Simulation summary

Task: estimate the HSE06 result for Cd$_2$P$_3$Cl in C2/c.
Answer: net spin moment 0.00 Bohr magnetons per atom

Q: What does r2SCAN give for CdCl2-type CdBr2 in R-3m?
A: The high-frequency dielectric constant is 3.77.

Q: What does HSE06 give for CdZnGe$_2$O$_6$ in R$\bar{3}$?
A: The net spin moment is 0.00 Bohr magnetons per atom.

Task: estimate the r2SCAN result for Na$_3$TaO$_4$ in I$\bar{4}$3m.
Answer: high-frequency dielectric constant 3.05, lowest optical phonon frequency ω$_{opt}$(Γ) 90 1/cm and highest zone-centre vibrational frequency including the LO shift 792 1/cm

Q: What does r²SCAN+rVV10 give for AgAuBr$_4$ in Ibam?
A: The E$_f$ is -0.26 eV atom⁻¹.

Task: estimate the r2SCAN result for ZrTa$_3$H$_4$ in P2/m.
Answer: mean atomic volume 10.7 A^3/atom

Task: estimate the r²SCAN, for the best-conducting or the mean polarisation result for ScZr$_2$CTe in Cmcm.
Answer: energy of the first plasmon for the polarisation of highest conductivity or averaged over polarisations 17.91 eV

Task: estimate the Boltzmann equation in PET-MAD, on a structure that the potential relaxed and DFT didn't result for CsK$_2$Li$_3$Sb$_2$ in R$\bar{3}$m (temperature: 300).
Answer: isotropic average of the lattice thermal conductivity κ$_l$ at 300 K from MLP-based BTE calculations 1.05 W/m·K, κ$_L$ along the highest-κ$_L$ direction (BTE, MLIP, 300 K) 1.18 W/m·K, MLIP-BTE phonon thermal conductivity at 300 K, minimised over all directions 0.80 W/m·K, ratio of maximum to minimum directional lattice thermal conductivity at 300 K from the Boltzmann transport equation with a machine learning interatomic potential 1.48, average isotopically pure lattice thermal conductivity at 300 K (BTE, machine-learning potential) 1.10 W/m·K and average fractional linewidth Γ/ω at T = 300 K from the phonon BTE with an ML potential 3.5 %

Task: estimate the PBEsol result for NbVRe$_2$ in Fm$\bar{3}$m.
Answer: room-temperature resistivity 13.0 μΩ-cm

Q: What does r²SCAN+D4 give for ArAs2 in P63/mmc?
A: The minimum energy spacing between the highest and second-highest valence bands near the band edge is 0.00 eV, the lowest hole effective mass in any crystal direction is 0.28 m0, the maximum eigenvalue of the hole effective-mass tensor is 46.27 m0, the splitting between the top two valence bands at the VBM is 0.00 eV and the average in-plane electron effective mass is 0.23 m0.

Task: estimate the r²SCAN+D4 result for FeOCl-type TiNBr.
Answer: calculated electronic band gap 0.90 eV

Q: What does r²SCAN+rVV10 give for KNa$_2$Nb$_3$O$_9$ in P3c1?
A: The pressure dependence of the mean index of refraction d⟨n⟩/dP is 8.22 10⁻³ per GPa, the maximum stress-optic constant C is 79 per TPa, the maximum acousto-optic figure of merit M$_2$ for longitudinal waves is 17.87 10⁻¹⁵ s³/kg and the maximum Brillouin figure of merit n⁷p²/(ρv) is 1205.7 10⁻⁹ m² s/kg.

Q: What does r²SCAN+rVV10, from the optical spectrum give for CaIrN in P4$_2$/mmc?
A: The Drude plasma frequency is 5.87 eV.

Q: What does r2SCAN give for Ag$_2$NiO$_2$ in C2/m (remark: the magnetic order is undecided)?
A: The net spin moment is 0.00 Bohr magnetons per atom.

Q: What does r²SCAN+rVV10 give for BrCl$_2$ in Cmce?
A: The E$_f$ is -0.13 eV atom⁻¹.

Q: What does r2SCAN give for GaAlAs$_2$ in P$\bar{4}$m2?
A: The ρ is 4.49 g/cm^3, the signed distance to the hull of all other phases (positive above) is 1 meV per atom and the atomization energy per atom is 3.58 eV atom⁻¹.